Calculated properties

r²SCAN+U run on Ba3 Cr2 O8 [C2], (001) slab, on: anion finished: ΔE_H* (anion site) = -0.25 eV
r²SCAN run on Ge2 Ho2 O7 [C2/m], (110) slab (remark: 4f levels left out) finished: VBM depth below vacuum = 6.9 eV
r²SCAN run on Cs1 S1 Se1 Y1 [P21/m] finished: mass density = 4.48 g/cc, decomposition energy (negative if stable) = 3 meV per atom, cohesive energy = 4.66 eV per atom
RPBE run on Ti6TaV7S26 [P-3], (0001) surface finished: ΔE_H (RPBE) = -0.52 eV